[r²SCAN] CsMgPO4 (Pnma): electron density of states mass = 0.46 m_e, effective density of conduction states at 300 K = 7.8e+18 per cm³, distance to the next conduction band = 1.06 eV, hole mass = 3.0 m_e, hole density of states mass = 6.4 m_e, effective density of valence states at 300 K = 4e+20 per cm³
[r²SCAN] Ba2BeN2 (I4/mmm): nearest neighbours (Be–N) = 1.54 Å, nearest neighbours (Ba–N) = 2.70 Å